Simulation summary

compound & method & remark & thermochemical threshold energy at 0 K [eV] \\
\hline
dissociative electron ionisation of an isolated SiHCl$_{2}$I molecule giving neutral SiHClI, Cl⁺ and 2 outgoing electrons & CCSD(T)//ωB97X-D3(BJ) & not checked against measurements & 17.49 \\
gas-phase dissociative electron attachment e⁻ + SiPhF2 → SiF2⁻ + Ph & r2SCAN-D4//ωB97X-D3(BJ) & not checked against measurements & 1.82 \\
gas-phase ion-pair formation e⁻ + SnCl3(OSiMe3) → SnCl2(OSiMe3)⁺ (rearranged) + Cl⁻ + e⁻ & B2GP-PLYP-D3(BJ)//ωB97X-D3(BJ) & not checked against measurements & 6.76 \\
reaction IrHF$_{3}$(g) + e⁻ → IrHF$_{2}$⁺(g) + F(g) + 2e⁻ & PBE0-D3(BJ)//ωB97X-D3(BJ) & not checked against measurements & 13.09 \\